| Compound | Symmetry | System | Method | Result |
|---|---|---|---|---|
| MgLiCuGeSTe$_{3}$ | P1 | - | hybrid DFT (HSE06) | volume per atom 26.8 Å³/atom |
| T′-lanthanum cuprate | - | [001]–[110] shear strain: +3.6% | PBEsol+DMFT | maximum PM-phase persistent d-shell moment 0.151 μB; maximum short-time (τ = 0) d-shell moment 0.726 μB; quasiparticle mass enhancement 1/Z 1.441 |
| Au$_{2}$InBi | Pmmm | - | DFT-PBEsol | average DOS within approximately ±0.2 eV of the Fermi level 0.424 states/eV per atom; ⟨v$_{F}$⟩ 10.52 10⁵ m/s |
| Co$_{3}$NiCu$_{2}$ | P4mm | - | PBEsol+SOC | average DOS within approximately ±0.2 eV of the Fermi level 0.973 states/eV per atom; maximum local spin moment 1.604 μB; max. abs. orbital moment on a single atom 0.079 μB |
| SrRu$_{2}$O$_{6}$ | P$\bar{3}$1m | -0.75% equibiaxial strain in (11$\bar{2}$0) | PET-OMAD-S+D3(BJ) (machine-learned potential) | strain energy 0.539 meV per atom; mean in-plane stress (negative in compression) -0.868 GPa |
| Pd2BiTe | P-6m2 | - | DFT-PBEsol | θ$_{D}$^el 190.6 K |
| Ag$_{2}$SnSe$_{2}$Te | Cmc2$_{1}$ | 0.5 GPa | PBE0-1/3 | calculated direct gap E$_{g}$,dir 2.117 eV |
| Mo$_{16}$AgAu | C2/m | - | HSE12 | calculated band gap 0.00 eV |
| Co$_{2}$PtPd | P4/mmm | - | DFT-PBEsol | longitudinal wave velocity of the polycrystalline aggregate 5.326 km s⁻¹; polycrystalline shear wave velocity 2.911 km s⁻¹; θ$_{D}$^el 412.8 K |
| YPd2Mg3 | P6/mmm | - | DFT-PBEsol | elastic constant C$_{33}$ 145.8 GPa; elastic constant C$_{44}$ 41.98 GPa; ν$_{H}$ 0.297; longitudinal wave velocity of the polycrystalline aggregate 4.835 km s⁻¹; polycrystalline shear wave velocity 2.599 km s⁻¹; θ$_{D}$^el 320.6 K |
| FePd$_{8}$ | I4/mmm | ferromagnetic (110) sheets with alternating magnetization | DFT-PBEsol | net magnetic moment μ 0.00 μ_B/atom |
| Ba$_{6}$Au$_{3}$Sb$_{2}$As | C2/c | - | PET-OMat-S (machine-learned potential) | E$_{f}$ -0.94 eV/atom |